Task: estimate the PBEsol result for Os2Ba6N6O (space group No. 148).
Answer: magnetic moment 0.08 μB per atom

Q: What does PBEsol give for Pt2Fe(001) (space group No. 141) (film 11.5 angstroms in thickness)?
A: The magnetic moment is 1.27 μB per atom.

Q: What does r2SCAN give for CoRh4(10-11) (space group No. 166) (film 9.2 angstroms in thickness)?
A: The magnetic moment is 0.64 μB per atom.

Q: What does vdW-DF2 give for CaNi2O5 (space group Pmmn)?
A: The magnetic moment is 0.25 μB per atom.

Task: estimate the AM05 result for a (001)-cut slab of Ru6V5Mg (≈13-Å-thick layer, film plane {110} in the underlying cubic frame, outermost Ru exchanged for Ni).
Answer: magnetic moment 0.21 μB per atom

Task: estimate the HSE06 result for the (010) surface of RuRh2Co2Al5 (space group Cm) (4.1 Å film).
Answer: magnetic moment 0.28 μB per atom

Task: estimate the LDA result for orthorhombic VCaO3(100) (space group No. 62) (film 10.6 angstroms in thickness).
Answer: magnetic moment 0.13 μB per atom

Task: estimate the r2SCAN result for the (100) surface of CoAg3Cu2 (space group C2/m) (4.1 Å film).
Answer: magnetic moment 0.32 μB per atom

Task: estimate the EV93 result for gamma′-Co3Ti (remark: doubtful).
Answer: magnetic moment 0.70 μB per atom

Q: What does PBEsol give for CoTa5 (space group No. 10) (remark: doubtful: it relaxed to a cell whose proportions differ from the given one's by over 8%)?
A: The magnetic moment is 0.09 μB per atom.

Q: What does PBEsol+SOC give for GaNiRhMn(110) (space group No. 216) (film 4.2 angstroms in thickness)?
A: The magnetic moment is 1.14 μB per atom.

Q: What does PBEsol give for Ni2Cu3 (space group C2/m)?
A: The magnetic moment is 0.06 μB per atom.

Q: What does r2SCAN+rVV10 give for Sn2FeSrBa2O9 (space group No. 156)?
A: The magnetic moment is 0.27 μB per atom.

Q: What does rVV10 give for NiPuC2(010) (space group No. 38) (film 9.0 angstroms in thickness)?
A: The magnetic moment is 1.33 μB per atom.

Task: estimate the HSE06 result for the (100) surface of BiMnSe3 (space group P21/m) (12.0 Å film).
Answer: magnetic moment 0.80 μB per atom

Task: estimate the r2SCAN+rVV10 result for a free-standing 2D crystal of AlCrSe3 (space group No. 36) (2-layer).
Answer: magnetic moment 0.60 μB per atom